compound; symmetry; theory; result
hexagonal NpOF₂; P6₃mc; r2SCAN+rVV10; "maximum atomic magnetic moment μ_max 2.62 Bohr magnetons; Js 0.74 T; E(lowest non-FM order) − E(FM) 1 meV per magnetic atom"
tetragonal FeAgRbF₆; P4/nmm; r2SCAN+U; mean atomic volume 16 Å3/atom
SiO2; P-62c; DFT (PBE); net spin moment 0.0 Bohr magnetons per atom
orthorhombic NiCoU; Imma; DFT (r2SCAN); mean atomic volume 14 Å3/atom